Task: estimate the GFN1-xTB (tight binding) result for orthorhombic MoSe8W3 (Pmm2) (uniaxial strain ε = -1.5% along [010]).
Answer: mean electron effective mass 0.66 electron masses

Q: What does mBJ give for monoclinic Al2Ga2O8Sn (C2/m)?
A: The mean electron effective mass is 0.43 electron masses.

Q: What does r2SCAN give for ZrTi5N4O6 (Cm)?
A: The mean electron effective mass is 1.37 electron masses.

Q: What does PBE give for orthorhombic AgAuCl3Cs (Ama2) (biaxial ε_∥ = +3.6%, (001) plane)?
A: The mean electron effective mass is 0.99 electron masses.

Task: estimate the GFN1-xTB (tight binding) result for GaB7N8 (Imm2).
Answer: mean electron effective mass 0.96 electron masses

Q: What does SCAN give for tetragonal Hf2O8TaY (I-4)?
A: The mean electron effective mass is 1.88 electron masses.

Task: estimate the PBE result for hexagonal O3W (P6/mmm) (under uniaxial strain of +1% in the [11-20] direction, other dimensions fixed).
Answer: mean electron effective mass 0.26 electron masses
When unstrained O3W (P21/c) is measured, the electron mass is 0.9 m_e (298 K, approximate value).

Task: estimate the r2SCAN result for KYSn2O6 (Amm2) (at 2.5 GPa).
Answer: mean electron effective mass 0.26 electron masses

Q: What does optB88-vdW give for ScInN2 (P4/mmm) (remark: doubtful: the gap is so narrow that the bands may be inverted)?
A: The mean electron effective mass is 0.07 electron masses.

Q: What does r2SCAN give for monoclinic Al2Ga3InP6 (Pm) (uniaxial strain ε = +1% along [010])?
A: The mean electron effective mass is 0.35 electron masses.

Q: What does PBE give for rhombohedral Al2O6SrZr (R32) (external pressure of 16 GPa)?
A: The mean electron effective mass is 1.40 electron masses.

Q: What does PBE+D3 give for MgZnAl4O8 (Cm) (+0.75% biaxial strain in the (001) plane)?
A: The mean electron effective mass is 0.36 electron masses.

Task: estimate the LDA result for monoclinic PtS4Sn (P2/m).
Answer: mean electron effective mass 0.45 electron masses

Task: estimate the PBEsol result for rhombohedral AgLiNbO6Ta (R3) (remark: doubtful).
Answer: mean electron effective mass 1.14 electron masses

Q: What does PBE give for GaAlPSb (I212121)?
A: The mean electron effective mass is 0.09 electron masses.

Task: estimate the PBE result for monoclinic BaPSe3 (P2_1/c) (remark: doubtful).
Answer: mean electron effective mass 1.02 electron masses